crystal & space group & functional & cell volume per atom [Å³ per atom] \\
\hline
Nb$_{4}$Ru$_{5}$Ag & No. 12 & DFT-LDA & 15 \\